PBEsol predicts that Ga incorporated on the Al sublattice in Al2Ta3Ti3C4 (space group P-3m1, no. 164) (25% Ga) has a density of states within about 0.4 eV of the Fermi level of 0.295 states/eV per atom.

LAK predicts that AlB2-type tantalum diboride (space group P6/mmm, no. 191) (under +0.75% of biaxial strain in the (0001) plane) has a density of states within about 0.4 eV of the Fermi level of 0.310 states/eV per atom.

PBEsol gives RhHfSi (space group P-62m, no. 189) a density of states within about 0.4 eV of the Fermi level of 0.546 states/eV per atom.

PBEsol predicts that a neutral Sb vacancy in InGa2N2Sb (space group Cm) (30-atom cell) has a density of states within about 0.4 eV of the Fermi level of 0.135 states/eV per atom.

WC gives Sn3SiGe4 (space group P-43m, no. 215) a density of states within about 0.4 eV of the Fermi level of 0.075 states/eV per atom.

PW91 gives Si4Ge3C (space group P-43m, no. 215) a density of states within about 0.4 eV of the Fermi level of 0.081 states/eV per atom.

PBE+D3(BJ) predicts that I incorporated on the S sublattice (site 1 of 3) in Zr2S3Te (space group P3m1, no. 156) (under +3% of biaxial strain in the (0001) plane (on the ordered crystal's own axes), 1 in 12) (remark: doubtful: the average over energy may be far from the value at the Fermi level itself, and can even change the other way) has a density of states within about 0.4 eV of the Fermi level of 0.461 states/eV per atom.

GFN1-xTB (tight binding) predicts that a neutral C antisite on the Ge site (site 1 of 2) in Si3CGe2 (space group P3m1, no. 156) (24-atom cell) has a density of states within about 0.4 eV of the Fermi level of 0.085 states/eV per atom.

PBE predicts that A15 Nb3Si (space group Pm-3n, no. 223) (remark: doubtful) has a density of states within about 0.4 eV of the Fermi level of 1.028 states/eV per atom.

PBEsol gives the neutral vacancy in face-centered cubic titanium (36-atom cell) a density of states within about 0.4 eV of the Fermi level of 1.622 states/eV per atom.

SCAN predicts that Ge3Sn (space group P3m1, no. 156) has a density of states within about 0.4 eV of the Fermi level of 0.098 states/eV per atom.

revPBE predicts that NiCo3Si8 (space group Pm-3m, no. 221) has a density of states within about 0.4 eV of the Fermi level of 0.268 states/eV per atom.

rev-vdW-DF2 predicts that the neutral Mo vacancy in MoNbSe4 (space group P-6m2, no. 187) (24-atom cell) has a density of states within about 0.4 eV of the Fermi level of 0.753 states/eV per atom.

r2SCAN+D3(BJ) gives the neutral Th vacancy in GaIrTh (space group P31m, no. 157) (27-atom cell) a density of states within about 0.4 eV of the Fermi level of 0.632 states/eV per atom.

optB88-vdW predicts that neutral B at an interstitial site in Al6ThLu (space group P-6m2, no. 187) (24-atom cell) has a density of states within about 0.4 eV of the Fermi level of 0.410 states/eV per atom.

PBEsol predicts that the neutral Ge vacancy in Ti4Si3Ge (space group Fmmm, no. 69) (32-atom cell) has a density of states within about 0.4 eV of the Fermi level of 0.693 states/eV per atom.

r2SCAN+SOC predicts that Sn2Cu3Ag3 (space group Pm, no. 6) has a density of states within about 0.4 eV of the Fermi level of 0.255 states/eV per atom.

SCAN gives a neutral W interstitial in epsilon-ditungsten carbide (27-atom cell) a density of states within about 0.4 eV of the Fermi level of 0.438 states/eV per atom.

PBEsol predicts that Ni incorporated on the Co sublattice in Al3Co (space group Pm-3m, no. 221) (11.1% Ni) has a density of states within about 0.4 eV of the Fermi level of 0.406 states/eV per atom.

LDA predicts that MoRu3 (space group P63/mmc) has a density of states within about 0.4 eV of the Fermi level of 0.907 states/eV per atom.

r²SCAN gives Al4CuRu (space group R-3m, no. 166) a density of states within about 0.4 eV of the Fermi level of 0.368 states/eV per atom.

rSCAN predicts that Al3CuNiPt (space group R3m, no. 160) has a density of states within about 0.4 eV of the Fermi level of 0.471 states/eV per atom.

r²SCAN gives a neutral Ni vacancy (site 1 of 2) in CoNi3Si8 (space group Cmmm) (24-atom cell) a density of states within about 0.4 eV of the Fermi level of 0.225 states/eV per atom.

PBE gives the neutral Ti vacancy in TiZrN2 (space group R-3m, no. 166) (32-atom cell) a density of states within about 0.4 eV of the Fermi level of 0.343 states/eV per atom.